TiIrSi2 (space group Pmc21), neutral Ti vacancy, 32-atom cell, from the pure elements
functional: PBEsol
energy of formation: 1.45 eV

fcc cobalt, neutral cobalt self-interstitial (Co_i), pure-element reservoirs, 27-atom supercell
functional: SevenNet-0 (machine-learned potential)
energy of formation: 4.49 eV

lautite (CuAsS) (space group Pnma), neutral As interstitial, 24-atom cell, from the pure elements
functional: LDA
energy of formation: 2.33 eV

ordered Si0.5Ge2.5N4 (space group Pm), neutral germanium vacancy (V_Ge) (site 1 of 5), pure-element reservoirs, 28-atom supercell
functional: rSCAN
remark: doubtful: it includes the strain energy of another functional's geometry
energy of formation: 9.35 eV

ordered In0.25Ga0.25Al0.5N (space group Pm), neutral antisite indium on the gallium sublattice (In_Ga), pure-element reservoirs, 32-atom supercell
functional: PBEsol
energy of formation: 1.67 eV

W3MoSi8 (space group C2/m), neutral H interstitial, 36-atom cell, from the pure elements
functional: PBE
energy of formation: 1.41 eV

Al6Se5S (space group Cm), neutral selenium self-interstitial (Se_i), pure-element reservoirs, 36-atom supercell
functional: PBE+D3(BJ)
energy of formation: -0.42 eV

CdMgS2 (space group P3m1), neutral O interstitial, 36-atom cell, from the pure elements
functional: PBE
energy of formation: -0.61 eV

C15 HfZn2, neutral zinc vacancy (V_Zn), zinc-rich, 24 atoms/cell
functional: rev-vdW-DF2
remark: doubtful: it includes the strain energy of another functional's geometry
energy of formation: 1.67 eV

VMoN2 (space group P-6m2), neutral V vacancy, 32-atom cell, from the pure elements
functional: PET-OMAD-S (machine-learned potential)
energy of formation: 3.30 eV

CrPb2O5 (space group C2/m), neutral H interstitial, 32-atom cell, from the pure elements
functional: PBEsol
remark: doubtful: it relaxed to a cell whose proportions differ from the given one's by over 8%
energy of formation: 0.25 eV

Hf5CN4 (space group Immm), neutral nitrogen vacancy (V_N) (site 2 of 2), pure-element reservoirs, 30-atom supercell
functional: LAK
remark: doubtful: it includes the strain energy of another functional's geometry
energy of formation: 3.58 eV

SnGeSi (space group P3m1), neutral antisite germanium on the silicon sublattice (Ge_Si) (next to 3 Ge and 1 Sn), pure-element reservoirs, 24-atom supercell
functional: optB88-vdW
remark: doubtful: it includes the strain energy of another functional's geometry
energy of formation: -0.22 eV

rocksalt magnesia, neutral magnesium vacancy (V_Mg), magnesium-rich, 32 atoms/cell
functional: PET-OMat-S+D3(BJ) (machine-learned potential)
energy of formation: 8.86 eV

Sb2SSeTe (space group R3m), neutral selenium vacancy (V_Se), pure-element reservoirs, 35-atom supercell
functional: LDA
energy of formation: 1.66 eV

Zr3Si3N8 (space group R3), neutral zirconium vacancy (V_Zr), pure-element reservoirs, 28-atom supercell
functional: r2SCAN
remark: doubtful: it includes the strain energy of another functional's geometry
energy of formation: 11.12 eV